DFT results

a-InGaZnO4 cooled at a rate of 3 × 10¹² K/s, Zn atom (bonded to 4 O; 3.18 Å from the defect) at an O vacancy (charge +2; the missing O was bonded to 2 In and 1 Ga; nearest metals In at 2.5 Å, In at 2.6 Å, Ga at 2.6 Å, Ga at 3.2 Å and Zn at 3.2 Å)
functional: HSE06 on r²SCAN geometries
remark: such values missed their lab check; a learned potential made the glass
⁶⁷Zn NMR quadrupolar coupling parameter C_Q: -20.0 MHz